DFT results

Q: What does Stillinger-Weber (force field) give for CdHgTe2 in P3m1 (remark: without LO-TO splitting)?
A: The highest Γ-point phonon frequency is 198 cm⁻¹.

Q: What does TPSS give for Lu2AuAlSe5 in P3m1?
A: The density of states within about 0.2 eV of the Fermi energy is 0.152 states/eV per atom.

Q: What does DFT-PBE give for Ge<sub>2</sub>Bi<sub>2</sub>STe<sub>4</sub> in Cm?
A: The calculated density is 6.298 g/cm3, the average nearest-neighbor distance is 2.783 Å, the unit-cell edge length a is 13.49 Å, the lattice constant b is 6.170 Å, the unit-cell parameter c is 9.697 Å and the ∠(a, c) of the conventional cell is 133.7 degrees.

Q: What does r2SCAN+rVV10 give for Hf<sub>4</sub>CN<sub>3</sub> in Pm-3m (+0.5% biaxial strain parallel to (001))?
A: The density of states within about 0.2 eV of the Fermi energy is 0.260 states/eV per atom.

Task: estimate the SevenNet-0 (machine-learned potential) result for KLaTi2O6 in Pmm2 (remark: without LO-TO splitting).
Answer: highest Γ-point phonon frequency 686 cm⁻¹

Task: estimate the DFT-r2SCAN result for Ni3Ag3Sn2 in Pmm2.
Answer: atomic volume 15.7 Å³ per atom

Q: What does DFT-PBE give for Pd<sub>3</sub>V in I4/mmm?
A: The density of states within about 0.2 eV of the Fermi energy is 0.985 states/eV per atom, the spin polarisation near the Fermi level is 67.20 % and the largest local magnetic moment (spin contribution) is 1.030 Bohr magnetons.

Q: What does rigid-ion Morse (force field) give for GeSi<sub>2</sub>O<sub>6</sub> in C222 (+0.8% biaxial strain parallel to (001))?
A: The E(ε) − E(0) is 0.774 meV atom⁻¹ and the mean in-plane stress σ<sub>∥</sub> (positive = tensile) is 1.036 GPa.

Task: estimate the DFT-r2SCAN result for Cd₇SeSTe₅ in Cm.
Answer: CBM effective mass 0.09 m0

Task: estimate the PET-OMat-S (machine-learned potential) result for TlZn<sub>3</sub>PAs<sub>2</sub> in P-6m2 (-1% biaxial strain parallel to (0001)).
Answer: atomic volume 22.1 Å³ per atom

Task: estimate the DFT-r2SCAN result for a freestanding sheet of MoWS<sub>4</sub>.
Answer: unit-cell edge length a 3.184 Å, lattice constant b 5.515 Å, average nearest-neighbor distance 2.405 Å, thickness between the outermost atoms 3.113 Å, shortest center-to-vertex distance in the S coordination polyhedron 2.402 Å and longest center-to-vertex distance in the S coordination polyhedron 2.414 Å

Q: What does PET-OMat-S (machine-learned potential) give for MoTiN<sub>2</sub> in P-6m2 (-2% biaxial strain parallel to (10-10))?
A: The atomic volume is 9.7 Å³ per atom.

Q: What does PBE+D3(BJ) give for CaBr<sub>2</sub> in P-3m1?
A: The ΔE (vs. Pnnm phase) is -12.26 meV atom⁻¹.

Q: What does SCAN give for SnCdSTe in R3m?
A: The density of states within about 0.2 eV of the Fermi energy is 0.055 states/eV per atom.

Q: What does PET-OMAD-S (machine-learned potential) give for AlGaInP<sub>3</sub> in P3m1 (remark: without LO-TO splitting)?
A: The highest Γ-point phonon frequency is 426 cm⁻¹.

Task: estimate the DFT-PBE result for MoReS<sub>4</sub> in Pmma (at 2 GPa).
Answer: computed E<sub>g</sub> 0.00 eV

Q: What does DFT-PBEsol give for BAl<sub>7</sub>N<sub>8</sub> in Pm?
A: The computed E<sub>g</sub> is 4.25 eV.

Task: estimate the DFT-r2SCAN result for Al4PSbAs2 in I-4 (+1.6% biaxial strain in the (110) plane).
Answer: unit-cell edge length a 5.772 Å, unit-cell parameter c 11.67 Å, calculated density 3.508 g/cm3, average nearest-neighbor distance 2.463 Å, shortest center-to-vertex distance in the Sb coordination polyhedron 2.630 Å and longest center-to-vertex distance in the Sb coordination polyhedron 2.648 Å

Task: estimate the DFT-PBE result for Nb<sub>5</sub>TaC<sub>6</sub> in R32 (at 3 GPa).
Answer: density of states within about 0.4 eV of the Fermi energy 0.752 states/eV per atom

Q: What does PET-OMAD-S (machine-learned potential) give for WS<sub>3</sub> in P6/mmm?
A: The atomic volume is 27.0 Å³ per atom.

Task: estimate the DFT-r2SCAN result for Al<sub>5</sub>InN<sub>6</sub> in Cm (+1.2% biaxial strain parallel to (100)).
Answer: E(ε) − E(0) 3.521 meV atom⁻¹ and mean in-plane stress σ<sub>∥</sub> (positive = tensile) 4.348 GPa

Q: What does PET-OMat-S (machine-learned potential) give for Co<sub>3</sub>Mn<sub>5</sub>N<sub>2</sub> in Pmm2 (+2.4% [010]/[100] shear strain)?
A: The E(ε) − E(0) is 1.222 meV atom⁻¹ and the tangential stress is 1.544 GPa.

Task: estimate the DFT-PBEsol result for RuW2NbO8 in Cmmm (remark: doubtful).
Answer: density of states within about 0.4 eV of the Fermi energy 0.313 states/eV per atom

Task: estimate the revTPSS result for Pt<sub>8</sub>Ge<sub>3</sub>Si<sub>5</sub> in Pm (+2% uniaxial strain parallel to [100]).
Answer: density of states within about 0.4 eV of the Fermi energy 0.275 states/eV per atom